DFT results

Task: estimate the r2SCAN+U result for CoSrAs2O7 [#14] (at a temperature of 300 K).
Answer: lattice thermal conductivity along the a axis 2.7 W m-1 K-1, lattice thermal conductivity κl in the b direction 2.4 W m-1 K-1 and lattice part of the thermal conductivity along c 2.4 W m-1 K-1

Q: What does r2SCAN+rVV10 give for In2BiS4 [#126] (at a temperature of 600 K)?
A: The lattice thermal conductivity along the a axis is 0.95 W m-1 K-1, the lattice thermal conductivity κl in the b direction is 0.95 W m-1 K-1 and the lattice part of the thermal conductivity along c is 1.5 W m-1 K-1.

Q: What does DFT-r2SCAN give for PtCaTeO6 [#149] (at a temperature of 600 K)?
A: The lattice thermal conductivity along the a axis is 8.9 W m-1 K-1, the lattice thermal conductivity κl in the b direction is 8.9 W m-1 K-1 and the lattice part of the thermal conductivity along c is 2.7 W m-1 K-1.

Task: estimate the DFT-r2SCAN result for BiCa2Na3O6 [#70] (at a temperature of 600 K).
Answer: lattice thermal conductivity along the a axis 2.0 W m-1 K-1, lattice thermal conductivity κl in the b direction 2.0 W m-1 K-1 and lattice part of the thermal conductivity along c 2.0 W m-1 K-1

Task: estimate the DFT-r2SCAN result for olivine-type Mg2SiS4 (at a temperature of 600 K).
Answer: lattice thermal conductivity along the a axis 1.8 W m-1 K-1, lattice thermal conductivity κl in the b direction 2.3 W m-1 K-1 and lattice part of the thermal conductivity along c 3.4 W m-1 K-1

Q: What does r2SCAN+rVV10 give for WNi2Se4 [#121] (at a temperature of 600 K)?
A: The lattice thermal conductivity along the a axis is 2.2 W m-1 K-1, the lattice thermal conductivity κl in the b direction is 2.2 W m-1 K-1 and the lattice part of the thermal conductivity along c is 0.48 W m-1 K-1.

Q: What does r2SCAN+rVV10 give for CrSnSe3 [P21/m] (at 300 K) (remark: metallic, and in good metals electrons carry most of the heat; the lattice part leaves out scattering by electrons, so may be too high)?
A: The lattice thermal conductivity along the a axis is 4.3 W m-1 K-1, the lattice thermal conductivity κl in the b direction is 6.2 W m-1 K-1 and the lattice part of the thermal conductivity along c is 1.0 W m-1 K-1.

Q: What does DFT-r2SCAN give for MgSiTeO6 [#163] (at a temperature of 300 K)?
A: The lattice thermal conductivity along the a axis is 20 W m-1 K-1, the lattice thermal conductivity κl in the b direction is 20 W m-1 K-1 and the lattice part of the thermal conductivity along c is 7.8 W m-1 K-1.

Q: What does DFT-r2SCAN give for Cu2HfTe2Se [C2/m] (at 600 K)?
A: The lattice thermal conductivity is 1.2 W m-1 K-1, the isotopically pure lattice thermal conductivity is 1.2 W m-1 K-1, the lattice contribution to the thermal conductivity with 100 nm grains is 0.89 W m-1 K-1, the lattice thermal diffusivity αL is 0.71 mm²/s, the CV is 1.72 MJ/(m³ K) and the heat-capacity-weighted anharmonic phonon linewidth as a percentage of frequency is 5.6.

Task: estimate the DFT-r2SCAN result for ScGeTaO6 [#102] (at a temperature of 300 K).
Answer: lattice thermal conductivity along the a axis 11 W m-1 K-1, lattice thermal conductivity κl in the b direction 11 W m-1 K-1 and lattice part of the thermal conductivity along c 9.3 W m-1 K-1

Task: estimate the r2SCAN+U result for Fe2CuAgO4 [#187] (at a temperature of 600 K).
Answer: lattice thermal conductivity along the a axis 6.9 W m-1 K-1, lattice thermal conductivity κl in the b direction 6.9 W m-1 K-1 and lattice part of the thermal conductivity along c 10 W m-1 K-1

Task: estimate the DFT-r2SCAN result for RhLaSr3O6 [#167] (at a temperature of 300 K).
Answer: lattice thermal conductivity 3.6 W m-1 K-1, isotopically pure lattice thermal conductivity 3.6 W m-1 K-1, lattice contribution to the thermal conductivity with 100 nm grains 2.8 W m-1 K-1, lattice thermal diffusivity αL 1.5 mm²/s, CV 2.37 MJ/(m³ K) and heat-capacity-weighted anharmonic phonon linewidth as a percentage of frequency 2.2

Task: estimate the r2SCAN+rVV10 result for MgZnTe2 [P-4m2] (at 300 K).
Answer: lattice thermal conductivity 12 W m-1 K-1, isotopically pure lattice thermal conductivity 12 W m-1 K-1, lattice contribution to the thermal conductivity with 100 nm grains 4.9 W m-1 K-1, lattice thermal diffusivity αL 9.2 mm²/s, CV 1.28 MJ/(m³ K) and heat-capacity-weighted anharmonic phonon linewidth as a percentage of frequency 0.93

Task: estimate the DFT-r2SCAN result for TiLuO3Cl [#12] (at a temperature of 300 K).
Answer: lattice thermal conductivity along the a axis 3.6 W m-1 K-1, lattice thermal conductivity κl in the b direction 5.7 W m-1 K-1 and lattice part of the thermal conductivity along c 2.4 W m-1 K-1

Task: estimate the DFT-r2SCAN result for HoVO4 (holmium orthovanadate) [#141] (at a temperature of 600 K).
Answer: lattice thermal conductivity 4.1 W m-1 K-1, isotopically pure lattice thermal conductivity 4.1 W m-1 K-1, lattice contribution to the thermal conductivity with 100 nm grains 3.3 W m-1 K-1, lattice thermal diffusivity αL 1.4 mm²/s, CV 2.87 MJ/(m³ K) and heat-capacity-weighted anharmonic phonon linewidth as a percentage of frequency 4.4

Q: What does r2SCAN+rVV10 give for CuAu-I AlInAs2 (at a temperature of 300 K)?
A: The lattice thermal conductivity is 25 W m-1 K-1, the isotopically pure lattice thermal conductivity is 25 W m-1 K-1, the lattice contribution to the thermal conductivity with 100 nm grains is 9.9 W m-1 K-1, the lattice thermal diffusivity αL is 16 mm²/s, the CV is 1.51 MJ/(m³ K) and the heat-capacity-weighted anharmonic phonon linewidth as a percentage of frequency is 0.47.

Q: What does DFT-r2SCAN give for Ba3BP3O12 [#73] (at a temperature of 300 K)?
A: The lattice thermal conductivity along the a axis is 1.1 W m-1 K-1, the lattice thermal conductivity κl in the b direction is 0.86 W m-1 K-1 and the lattice part of the thermal conductivity along c is 0.70 W m-1 K-1.

Q: What does r2SCAN+rVV10 give for Mg2TeS [#122] (at a temperature of 300 K)?
A: The lattice thermal conductivity is 8.4 W m-1 K-1, the isotopically pure lattice thermal conductivity is 8.8 W m-1 K-1, the lattice contribution to the thermal conductivity with 100 nm grains is 3.9 W m-1 K-1, the lattice thermal diffusivity αL is 6.2 mm²/s, the CV is 1.37 MJ/(m³ K) and the heat-capacity-weighted anharmonic phonon linewidth as a percentage of frequency is 0.85.

Task: estimate the r2SCAN+U result for VTiSc2O6 [#146] (at a temperature of 300 K).
Answer: lattice thermal conductivity 12 W m-1 K-1, isotopically pure lattice thermal conductivity 12 W m-1 K-1, lattice contribution to the thermal conductivity with 100 nm grains 7.2 W m-1 K-1, lattice thermal diffusivity αL 4.3 mm²/s, CV 2.85 MJ/(m³ K) and heat-capacity-weighted anharmonic phonon linewidth as a percentage of frequency 1.5

Task: estimate the DFT-r2SCAN result for Pd2MnZn2O8 [#12] (at a temperature of 300 K).
Answer: lattice thermal conductivity along the a axis 7.1 W m-1 K-1, lattice thermal conductivity κl in the b direction 14 W m-1 K-1 and lattice part of the thermal conductivity along c 14 W m-1 K-1

Task: estimate the DFT-r2SCAN result for Al4Sr9Ba3O16F4 [#89] (at a temperature of 300 K).
Answer: lattice thermal conductivity 2.0 W m-1 K-1, isotopically pure lattice thermal conductivity 2.0 W m-1 K-1, lattice contribution to the thermal conductivity with 100 nm grains 1.7 W m-1 K-1, lattice thermal diffusivity αL 0.87 mm²/s, CV 2.33 MJ/(m³ K) and heat-capacity-weighted anharmonic phonon linewidth as a percentage of frequency 3.1

Task: estimate the DFT-r2SCAN result for ScSeS [#2] (at a temperature of 600 K).
Answer: lattice thermal conductivity along the a axis 1.6 W m-1 K-1, lattice thermal conductivity κl in the b direction 1.6 W m-1 K-1 and lattice part of the thermal conductivity along c 1.3 W m-1 K-1

Q: What does r2SCAN+U give for SnMnMgO4 [#74] (at a temperature of 300 K)?
A: The lattice thermal conductivity along the a axis is 16 W m-1 K-1, the lattice thermal conductivity κl in the b direction is 20 W m-1 K-1 and the lattice part of the thermal conductivity along c is 16 W m-1 K-1.

Task: estimate the r2SCAN+U result for OsFeO4 [#109] (at a temperature of 600 K).
Answer: lattice thermal conductivity along the a axis 7.4 W m-1 K-1, lattice thermal conductivity κl in the b direction 7.4 W m-1 K-1 and lattice part of the thermal conductivity along c 7.5 W m-1 K-1

Q: What does DFT-r2SCAN give for PtGdSb [#216] (at a temperature of 300 K)?
A: The lattice thermal conductivity is 4.0 W m-1 K-1, the isotopically pure lattice thermal conductivity is 4.1 W m-1 K-1, the lattice contribution to the thermal conductivity with 100 nm grains is 2.7 W m-1 K-1, the lattice thermal diffusivity αL is 2.4 mm²/s, the CV is 1.66 MJ/(m³ K) and the heat-capacity-weighted anharmonic phonon linewidth as a percentage of frequency is 1.5.

Q: What does r2SCAN+rVV10 give for Hg2GeO4 [#70] (at a temperature of 300 K)?
A: The lattice thermal conductivity is 3.0 W m-1 K-1, the isotopically pure lattice thermal conductivity is 3.0 W m-1 K-1, the lattice contribution to the thermal conductivity with 100 nm grains is 2.3 W m-1 K-1, the lattice thermal diffusivity αL is 1.3 mm²/s, the CV is 2.31 MJ/(m³ K) and the heat-capacity-weighted anharmonic phonon linewidth as a percentage of frequency is 3.4.

Task: estimate the DFT-r2SCAN result for SnCrKS4 [#6] (at a temperature of 600 K).
Answer: lattice thermal conductivity 1.7 W m-1 K-1, isotopically pure lattice thermal conductivity 1.7 W m-1 K-1, lattice contribution to the thermal conductivity with 100 nm grains 1.3 W m-1 K-1, lattice thermal diffusivity αL 1.0 mm²/s, CV 1.64 MJ/(m³ K) and heat-capacity-weighted anharmonic phonon linewidth as a percentage of frequency 5.1

Q: What does DFT-r2SCAN give for V2Cr2MgS8 [#44] (at a temperature of 300 K)?
A: The lattice thermal conductivity is 1.6 W m-1 K-1, the isotopically pure lattice thermal conductivity is 1.6 W m-1 K-1, the lattice contribution to the thermal conductivity with 100 nm grains is 1.1 W m-1 K-1, the lattice thermal diffusivity αL is 0.79 mm²/s, the CV is 1.95 MJ/(m³ K) and the heat-capacity-weighted anharmonic phonon linewidth as a percentage of frequency is 4.4.

Task: estimate the r2SCAN+rVV10 result for Mo3WTe2S6 [#187] (at a temperature of 300 K) (remark: metallic, and in good metals electrons carry most of the heat; the lattice part leaves out scattering by electrons, so may be too high).
Answer: lattice thermal conductivity along the a axis 76 W m-1 K-1, lattice thermal conductivity κl in the b direction 76 W m-1 K-1 and lattice part of the thermal conductivity along c 1.0 W m-1 K-1

Task: estimate the DFT-r2SCAN result for MgCdSi2P4 [I-4] (at 300 K).
Answer: lattice thermal conductivity 13 W m-1 K-1, isotopically pure lattice thermal conductivity 14 W m-1 K-1, lattice contribution to the thermal conductivity with 100 nm grains 5.1 W m-1 K-1, lattice thermal diffusivity αL 8.1 mm²/s, CV 1.66 MJ/(m³ K) and heat-capacity-weighted anharmonic phonon linewidth as a percentage of frequency 0.74

Task: estimate the DFT-r2SCAN result for NdLiGeO4 [#60] (at a temperature of 300 K).
Answer: lattice thermal conductivity 4.6 W m-1 K-1, isotopically pure lattice thermal conductivity 4.7 W m-1 K-1, lattice contribution to the thermal conductivity with 100 nm grains 3.3 W m-1 K-1, lattice thermal diffusivity αL 1.7 mm²/s, CV 2.65 MJ/(m³ K) and heat-capacity-weighted anharmonic phonon linewidth as a percentage of frequency 2.1

Task: estimate the r2SCAN+rVV10 result for SmKTe2 [#166] (at a temperature of 300 K).
Answer: lattice thermal conductivity 3.0 W m-1 K-1, isotopically pure lattice thermal conductivity 3.1 W m-1 K-1, lattice contribution to the thermal conductivity with 100 nm grains 2.4 W m-1 K-1, lattice thermal diffusivity αL 2.6 mm²/s, CV 1.13 MJ/(m³ K) and heat-capacity-weighted anharmonic phonon linewidth as a percentage of frequency 1.4